Computed values

Within r2SCAN+rVV10, Zr2GaB (space group R-3m, No. 166) is found to have a ΔHf of -0.55 eV atom⁻¹.
Hg3Zn3S2Se4 (space group P3m1, No. 156) was studied in LDA, where its ΔHf equals -0.45 eV atom⁻¹.
Within HSE06, MnScSb2 (space group P-3m1) is found to have a ΔHf of -0.64 eV atom⁻¹.
Zr4Ni4LiAg (space group P4/mnc, No. 128) was studied in SOGGA, where its ΔHf equals -0.31 eV atom⁻¹.
Within LDA, Nb2Mo3 (space group R-3m) is found to have a ΔHf of -0.12 eV atom⁻¹.
SnHg2ZnTe4 (space group R3m) was studied in vdW-DF2, where its ΔHf equals -0.12 eV atom⁻¹.
MnGeF6 (space group P-1, No. 2) was studied in PBEsol, where its ΔHf equals -2.41 eV atom⁻¹.
Ag2AsF8 (space group C2/m, No. 12) was studied in rev-vdW-DF2, where its ΔHf equals -1.68 eV atom⁻¹.
BaLaAlO4 (space group I4mm, No. 107) was studied in PBEsol, where its ΔHf equals -3.20 eV atom⁻¹.
Within r2SCAN, Hf5ScRh4 (space group P4/mmm) is found to have a ΔHf of -0.70 eV atom⁻¹.
Within r2SCAN, Ti6CSb (space group R-3) is found to have a ΔHf of -0.49 eV atom⁻¹.
Within r2SCAN, TaAu3 (space group I4/mmm, No. 139) is found to have a ΔHf of 0.03 eV atom⁻¹.
Within MS1, Hf3In (space group P63/mmc, No. 194) is found to have a ΔHf of -0.18 eV atom⁻¹.
MoAl5 (space group R32, No. 155) was studied in HSE06, where its ΔHf equals -0.27 eV atom⁻¹.
PdPt2AsTe (space group P21/m, No. 11) was studied in SCAN (remark: doubtful: it includes the strain energy of another functional's geometry), where its ΔHf equals -0.31 eV atom⁻¹.
Within TPSS, Al3SbAs2 (space group P-3m1, No. 164) (P3m1 ordered phase, 17% dissimilar pairs) (remark: doubtful: it includes the strain energy of another functional's geometry) is found to have a ΔHf of -0.14 eV atom⁻¹.
NpAl3 (space group Pm-3m, No. 221) was studied in r2SCAN, where its ΔHf equals -0.32 eV atom⁻¹.
Within LDA, Co2NiAg3 (space group P3m1, No. 156) (remark: doubtful: it includes the strain energy of another functional's geometry) is found to have a ΔHf of 0.34 eV atom⁻¹.
Within MS2, Na2TlPS4 (space group I-42m, No. 121) is found to have a ΔHf of -0.79 eV atom⁻¹.
BaLaPt4 (space group F-43m, No. 216) was studied in MACE-MPA-0 (machine-learned potential), where its ΔHf equals -0.89 eV atom⁻¹.
Within MS1, C6H12N4O8Si (space group P-1, No. 2) (remark: doubtful: it includes the strain energy of another functional's geometry) is found to have a ΔHf of -0.36 eV atom⁻¹.
Hf4InC2Sb (space group P-6m2) was studied in PBEsol, where its ΔHf equals -0.80 eV atom⁻¹.
Within vdW-DF3-opt1, LiAlS2 (space group I-42d) is found to have a ΔHf of -1.43 eV atom⁻¹.
Within HSE06, Ti4IrNiAl6 (space group Imm2) is found to have a ΔHf of -0.57 eV atom⁻¹.